Calculated properties

Q: What does RPBE//r2SCAN+rVV10 give for the etch step (*O)3Si(OH) + HF(g) + HF(g) → (*O)3SiF + HF(g) + H2O(g) (HF replacing OH, with a second HF as the proton's relay) on hydroxylated α-cristobalite SiO2(101) with 4.9 single silanols per nm² (1.63 nm² cell) (remark: r2SCAN+rVV10 missed its lab check on barriers)?
A: The activation energy from the adsorbed state is 1.19 eV and the overall barrier including desorption (largest rise from any state to a later one) is 1.19 eV.

Task: estimate the RPBE//r2SCAN+rVV10 result for the reaction F* + H* → HF(g) (recombinative desorption) at two bonded surface atoms (Ge-F and Ge-H) on otherwise H-covered Ge(110) (1.36 nm² cell) (remark: r2SCAN+rVV10 missed its lab check on barriers).
Answer: activation energy 1.97 eV and activation energy of the reverse reaction starting from the adsorbed products 0.84 eV

Task: estimate the HSE06-D3(BJ)//r2SCAN+rVV10 result for the etch step (*N)SiF3 + HF(g) → *NH + SiF4(g) (HF breaking the last Si-N back bond, with a neighbouring group of the surface as the proton's relay; once the site has reacted with 2 HF) on a-Si3N4 surface at coverages of 4.3 nm⁻² for NH2 and 4.3 nm⁻² for NH (at the Si that starts bonded to F at 1.58, F at 1.58, F at 1.58 and N at 1.67 Å, whose 1.67 Å bond breaks, 1.16 nm² cell) (remark: r2SCAN+rVV10 missed its lab check on barriers; a higher saddle may lie on the way; its edge-sharing tetrahedra may be unusually reactive; one patch of a glass that a learned potential made; one site of one small amorphous model; the surface is metastable, as it has a lower form).
Answer: activation energy, Ea, relative to an intermediate 2.63 eV and transition state energy ETS referenced to the free reactants 1.74 eV